Calculated properties

Task: estimate the r2SCAN meta-GGA result for intermetallic SrPt4Sn12 in Im-3.
Answer: states at the Fermi level 0.45 per eV per atom

Task: estimate the r2SCAN meta-GGA result for MgRhCu2 in F-43m.
Answer: states at the Fermi level 0.23 per eV per atom